Crystal & Case & Theory & Remark & Highest occupied level relative to that of the wurtzite phase, aligned at the anions [eV] & CBM relative to wurtzite CBM (aligned at the anions) [eV] \\
\hline
layered hexagonal (held flat) Zn0.67Mg0.33O with Al on 12.5% of the cation sites and compensating vacancies on 6.25% of the cation sites & stress-free, one quasi-random Zn23Mg16Al6O48 cell & HSE06 on r2SCAN+rVV10 geometries & not checked against measurements & -0.04 & 0.14 \\
zinc blende Al0.67Sc0.33N with Si on 4.17% of the cation sites and C on 4.17% of the anion sites & stress-free, one quasi-random Al30Sc16Si2C2N46 cell & HSE06 on r2SCAN+rVV10 geometries & not checked against measurements & -0.40 & -0.51 \\
(Mg, W)-codoped GaN in the rocksalt structure (6.25% and 2.08% of cation sites, respectively) & zero stress, one Ga44Mg3WN48 special quasirandom structure (SQS) & HSE06 on r2SCAN+rVV10 geometries & not checked against measurements & -0.04 & -0.51 \\
layered hexagonal phase of ZnS with a cadmium cation fraction of 16.7%, constrained to stay flat & zero stress, one Zn40Cd8S48 special quasirandom structure (SQS) & HSE06 on r2SCAN+rVV10 geometries & not checked against measurements & 0.03 & -0.59 \\
NaCl-type ZnO with lithium substituting for 8.33% of the cations and charge-balancing vacancies at 4.17% of the oxygen positions & zero stress, one Zn44Li4O46 special quasirandom structure (SQS) & HSE06 on r2SCAN+rVV10 geometries & not checked against measurements & 0.09 & -0.05 \\
NaCl-type ZnO with sodium substituting for 4.17% of the cations and charge-balancing vacancies at 2.08% of the oxygen positions & zero stress, one Zn46Na2O47 special quasirandom structure (SQS) & HSE06 on r2SCAN+rVV10 geometries & not checked against measurements & 0.06 & 0.02 \\
Mg/Ge co-substituted GaN in the layered hexagonal phase, kept flat, with cation-site fractions of 8.33% and 8.33%, respectively & zero stress, one Ga40Mg4Ge4N48 special quasirandom structure (SQS) & HSE06 on r2SCAN+rVV10 geometries & not checked against measurements & 0.38 & -0.01 \\
zinc blende GaN with Be on 25% of the cation sites and Hf on 25% of the cation sites & stress-free, one quasi-random Ga24Be12Hf12N48 cell & HSE06 on r2SCAN+rVV10 geometries & not checked against measurements & -0.33 & -0.52 \\
(Be, Hf)-codoped GaN in the rocksalt structure (4.17% and 4.17% of cation sites, respectively) & zero stress, one Ga44Be2Hf2N48 special quasirandom structure (SQS) & HSE06 on r2SCAN+rVV10 geometries & not checked against measurements & 0.14 & -1.09 \\
lithium and tantalum co-doped zinc blende GaN, 12.5 at.% Li and 12.5 at.% Ta on the cation sublattice & zero stress, one Ga36Li6Ta6N48 special quasirandom structure (SQS) & HSE06 on r2SCAN+rVV10 geometries & not checked against measurements & -0.37 & 0.26 \\
zinc blende Zn0.67Mg0.33O doped with In on 8.33% of cation sites, charge-compensated by cation vacancies on 4.17% of cation sites & zero stress, one Zn26Mg16In4O48 special quasirandom structure (SQS) & HSE06 on r2SCAN+rVV10 geometries & not checked against measurements & 0.19 & -0.20 \\
(Si, C)-codoped rock-salt Al0.67Sc0.33N with 8.33% of the cations replaced by Si and 8.33% of the anions by C & zero stress, one Al28Sc16Si4C4N44 special quasirandom structure (SQS) & HSE06 on r2SCAN+rVV10 geometries & not checked against measurements & 0.29 & -0.60 \\
(Na, In)-codoped ZnO in the rocksalt structure (16.7% and 16.7% of cation sites, respectively) & zero stress, one Zn32Na8In8O48 special quasirandom structure (SQS) & HSE06 on r2SCAN+rVV10 geometries & not checked against measurements & -0.54 & 0.55 \\
ZnO:Si with compensating cation vacancies, layered hexagonal with the layers fixed flat, cation-site fractions 4.17% Si and 4.17% vacant & zero stress, one Zn44Si2O48 special quasirandom structure (SQS) & HSE06 on r2SCAN+rVV10 geometries & not checked against measurements & -0.16 & 0.01 \\
Sr/Ti co-substituted GaN in the layered hexagonal phase, kept flat, with cation-site fractions of 4.17% and 4.17%, respectively & zero stress, one Ga44Sr2Ti2N48 special quasirandom structure (SQS) & HSE06 on r2SCAN+rVV10 geometries & not checked against measurements & 0.34 & -0.04 \\
zinc blende AlN with Zn on 12.5% of the cation sites and Sn on 12.5% of the cation sites & stress-free, one quasi-random Al36Zn6Sn6N48 cell & HSE06 on r2SCAN+rVV10 geometries & not checked against measurements & -0.21 & 0.05 \\
zinc blende ZnO with Ca on 41.7% of the cation sites & stress-free, one quasi-random Zn28Ca20O48 cell & HSE06 on r2SCAN+rVV10 geometries & not checked against measurements & -0.05 & 0.00 \\
(Ca, Ti)-codoped Al0.67Sc0.33N in the rocksalt structure (8.33% and 8.33% of cation sites, respectively) & zero stress, one Al24Sc16Ti4Ca4N48 special quasirandom structure (SQS) & HSE06 on r2SCAN+rVV10 geometries & not checked against measurements & 0.89 & -0.79 \\
zinc blende Zn0.67Mg0.33O doped with Al on 8.33% of cation sites, charge-compensated by cation vacancies on 4.17% of cation sites & zero stress, one Zn26Mg16Al4O48 special quasirandom structure (SQS) & HSE06 on r2SCAN+rVV10 geometries & not checked against measurements & -0.15 & -0.08 \\